compound, space group, case, theory, energy of adsorption of CO from the Heyd–Scuseria–Ernzerhof (HSE06) functional [eV]
orthorhombic B1 Na2 O5 U1(100) slab, Cmcm, -, the study of adsorption in HSE06 (starting from r2SCAN's structures), -0.27
orthorhombic La3 Pt2 Si3(001) slab, Cmcm, -, the study of adsorption in HSE06 (starting from r2SCAN's structures), -2.255
Mg2TeSe, R3m, (11-20) surface, the study of adsorption in HSE06 (starting from r2SCAN+rVV10's structures), -0.38
orthorhombic Al5 Mo1 Ru6(001) slab, Immm, -, the study of adsorption in HSE06 (starting from r2SCAN's structures), -2.271
B-niobia(111) slab, C2/c, -, the study of adsorption in HSE06 (starting from r2SCAN's structures), -0.27
rhombohedral Ca1 Sb2 Te4(0001) slab, R3̄m, -, the study of adsorption in HSE06 (starting from r2SCAN+rVV10's structures), 0.01
monoclinic ordered AgInSe₀.₅S₁.₅(101) slab, C2, -, the study of adsorption in HSE06 (starting from r2SCAN+rVV10's structures), -0.20
tetragonal Ac1 Na1 S2(001) slab, I4₁/amd, -, the study of adsorption in HSE06 (starting from r2SCAN+rVV10's structures), -0.23
cubic Cl6 Cs2 Mn1(111) slab, Fm3̄m, -, the study of adsorption in HSE06 (starting from r2SCAN's structures), -0.07
monoclinic Ag1 F7 Ru1(100) slab, P2₁/c, -, the study of adsorption in HSE06 (starting from r2SCAN+rVV10's structures), -0.05
chalcopyrite MgSiP2, I-42d, (110) surface, the study of adsorption in HSE06 (starting from r2SCAN's structures), -0.46
rhombohedral Hf3 In1 Ru4(0001) slab, R3̄m, -, the study of adsorption in HSE06 (starting from r2SCAN's structures), -2.402
tetragonal digallium pentatelluride(100) slab, I4/m, -, the study of adsorption in HSE06 (starting from r2SCAN+rVV10's structures), -0.04
Ag2HgSnTe4, I-4, (101) surface, the study of adsorption in HSE06 (starting from r2SCAN+rVV10's structures), -0.14
hexagonal molybdenum digermanide(0001) slab, P6₂22, -, the study of adsorption in HSE06 (starting from r2SCAN's structures), -2.037
chalcopyrite BeSiP₂(110) slab, -, -, the study of adsorption in HSE06 (starting from r2SCAN's structures), -0.66